DFT results

| Formula | Case | Method | Remark | Decadic logarithm of the molecular desorption rate constant in s⁻¹ at 250 °C | Decadic logarithm of the molecular desorption rate constant in s⁻¹ at 400 °C | Decadic logarithm of the molecular desorption rate constant in s⁻¹ at 550 °C |
|---|---|---|---|---|---|---|
| amorphous SiO2 with 4.1 OH per nm² | Si2Cl6 adsorbed on a full inhibitor layer of (dimethylamino)trimethylsilane (bound by SiMe3(NMe2) + H* → SiC3H9* + C2H7N; 2.8 per nm²), less one molecule per cell,, 1.45 nm² cell | transition-state theory on optB88-vdW//r²SCAN+rVV10 | not checked against measurements; one patch of a glass that a learned potential made; the slab has a lower form; with estimated vibrations | 10.5 | 11.9 | 12.8 |